PBEsol+SOC predicts that cubic Mo₆PtAl (Pm3̄) has an electronic density of states near the Fermi level (within about 0.2 eV) of 0.537 states/eV per atom.
PBEsol gives WMo3 (P2/m) an electronic density of states near the Fermi level (within about 0.2 eV) of 0.578 states/eV per atom, a Hill-averaged shear modulus GH of 134.1 GPa and a Hill-averaged Young's modulus of 348.8 GPa.
rev-vdW-DF2 predicts that CoNiSi4 (R-3m) (+1.5% uniaxial strain along [0001]) has an electronic density of states near the Fermi level (within about 0.2 eV) of 0.195 states/eV per atom, a strain energy of 1.986 meV/atom and a longitudinal stress in uniaxial tension (+) or compression (−) of 3.271 GPa.
PBEsol gives B2 IrAl (Pm3̄m) (remark: doubtful) an electronic density of states near the Fermi level (within about 0.2 eV) of 0.267 states/eV per atom.
r2SCAN gives orthorhombic NbMoO₅ (Amm2) an electronic density of states near the Fermi level (within about 0.2 eV) of 0.146 states/eV per atom, a spin polarisation of the electronic states near the Fermi level of 53.79 % and a maximum local spin moment of 0.797 μ_B.
PBEsol gives rhombohedral CuAsTe₂ (R3m) (at a pressure of 4 GPa) an electronic density of states near the Fermi level (within about 0.2 eV) of 0.547 states/eV per atom and an avg. Fermi velocity vF of 6.959 10⁵ m/s.
PBE predicts that cubic Ti₃Ag (Pm3̄m) has an electronic density of states near the Fermi level (within about 0.2 eV) of 1.857 states/eV per atom, a Hill-averaged shear modulus GH of 20.47 GPa, a Hill-averaged Young's modulus of 58.06 GPa, an elastic constant C11 of 147.3 GPa, an elastic constant C12 of 103.5 GPa and an elastic constant C44 of 19.58 GPa.
PBEsol predicts that rhombohedral Sn₂CGe (R3m) (uniaxial strain ε = +2% along [11̄00]) has an electronic density of states near the Fermi level (within about 0.2 eV) of 0.191 states/eV per atom, an avg. Fermi velocity vF of 4.340 10⁵ m/s, a strain energy of 2.116 meV/atom and a longitudinal stress in uniaxial tension (+) or compression (−) of 1.659 GPa.